Sr4BaS5 in I4/mmm / DFT-PBEsol / directionally averaged hole effective mass (harmonic mean): 0.511 m_e / GH: 32.00 GPa / Hill-averaged Young's modulus: 79.50 GPa / C11: 91.37 GPa / C12: 44.41 GPa
LaScCu2O4 in P-3m1 / DFT (r2SCAN) (remark: doubtful) / directionally averaged hole effective mass (harmonic mean): 1.390 m_e
Zn2LaBiO6 in R-3, +3.6% shear strain between [11-20] and [1-100] / DFT-PBEsol (remark: doubtful) / directionally averaged hole effective mass (harmonic mean): 1.474 m_e
BaSr3O3 in Imm2, +1% biaxial strain in the (001) plane, other dimensions held / DFT-PBEsol (remark: doubtful: the gap is so narrow that the bands may be inverted) / directionally averaged hole effective mass (harmonic mean): 0.449 m_e
Ba2ZnS3 in Pnma, +0.8% biaxial strain in the (001) plane / DFT-PBEsol / directionally averaged hole effective mass (harmonic mean): 0.679 m_e / strain-induced change in total energy: 0.846 meV/atom / mean in-plane normal stress in the tension-positive convention: 0.651 GPa
Ba2Cu4Sn2SeS5Te2 in P1 / HLE16 / directionally averaged hole effective mass (harmonic mean): 1.176 m_e
Rb2AgBr7 in I4/mmm / DFT-PBEsol (remark: doubtful) / directionally averaged hole effective mass (harmonic mean): 0.239 m_e
ZrGeSi2O8 in Pm / mTASK / directionally averaged hole effective mass (harmonic mean): 1.653 m_e
C4H20B4Cl2N2O6 in P-1, at 3 GPa / rVV10 (remark: doubtful) / directionally averaged hole effective mass (harmonic mean): 5.244 m_e
BaCaNH in P6_3mc, +2.4% uniaxial strain along [0001] / hybrid DFT (HSE06) (remark: doubtful: two programs disagree under PBEsol) / directionally averaged hole effective mass (harmonic mean): 1.720 m_e
Ag5Te2Cl in C2/m, on the lattice of Ag5Se2Cl / DFT (r2SCAN) / directionally averaged hole effective mass (harmonic mean): 0.449 m_e
MgZnNa4Si2Se8 in Amm2, at 1 GPa / DFT (r2SCAN) (remark: doubtful) / directionally averaged hole effective mass (harmonic mean): 1.034 m_e
Cd7BeS6Se2 in P3m1, +1% biaxial strain in the (11-20) plane / DFT-PBEsol / directionally averaged hole effective mass (harmonic mean): 0.383 m_e / strain-induced change in total energy: 1.181 meV/atom / mean in-plane normal stress in the tension-positive convention: 0.881 GPa
divanadium pentoxide (V2O5) in P-1 / DFT (LDA) (remark: doubtful) / directionally averaged hole effective mass (harmonic mean): 2.859 m_e
C12H16NiO2S8 in P-1, at 2 GPa / vdW-DF3-opt2 (remark: doubtful) / directionally averaged hole effective mass (harmonic mean): 1.494 m_e
Ga3Al3Sb2PAs3 in Cm, -3% uniaxial strain along [100] / DFT-PBEsol / directionally averaged hole effective mass (harmonic mean): 0.152 m_e / strain-induced change in total energy: 7.100 meV/atom / axial stress under uniaxial loading (tensile positive): -3.037 GPa